Calculated properties

Ga₃In₂AlP₆ [Cm, No. 8] was studied in PBEsol, where its cell volume per atom equals 22 Å³ per atom.
Zr3WRu2Si3 [Amm2] was studied in MACE-MPA-0 (machine-learned potential), where its cell volume per atom equals 16 Å³ per atom.
TeSe [P2, No. 3] was studied in rVV10, where its cell volume per atom equals 31 Å³ per atom.
Within r2SCAN, the CuAgI₂ (112̄0) surface [P3m1, No. 156] (slab thickness = 10.8 Å) is found to have an E_vac − E_CBM of 3.5 eV.
Within PBEsol, the CsCl-type RhFe (110) surface (slab thickness = 8.4 Å) is found to have an average nearest-neighbour interatomic distance of 2.535 Å, a separation of the film's two opposite outermost atomic planes of 6.408 Å and a minimum interatomic distance of 2.492 Å.
the InHf (010) surface [Pnma, No. 62] (slab thickness = 6.1 Å) was studied in PET-OMat-S (machine-learned potential), where its surface formation energy equals 1.1 J/m^2.
A neutral V_{Ga} center in Al₃GaO₆ [R3, No. 146] (40-atom supercell, elemental reference states) was studied in PBEsol+D3 (remark: doubtful: it includes the strain energy of another functional's geometry), where its E_f equals 9.3 eV.
Within PBEsol, GeSi2N4 [Imma] is found to have a mean electronic dielectric constant ε∞ of 5.838.
AlInGa4Se3S3 [Cm] was studied in PBE+D3(BJ), where its cell volume per atom equals 24 Å³ per atom.
Within PBE+D3(BJ), the TlSe (101̄0) surface [P6₃/mmc, No. 194] (slab thickness = 13.5 Å) is found to have a DOS within ~0.2 eV of EF of 0.403 states/eV per atom.
Within PBE, the GaMnGe (100) surface [P4/nmm, No. 129] (slab thickness = 5.9 Å) is found to have an E_vac − EF of 4.5 eV.
Within PBE+D3(BJ), CdMgCl₄ [P2/c, No. 13] is found to have a lattice parameter a of 6.207 Å, a b of 7.487 Å, a c-axis length of 6.447 Å, a calculated density of 3.290 g/cm3, an average nearest-neighbour interatomic distance of 2.536 Å and a ∠(a, c) of the conventional cell of 110.2 degrees.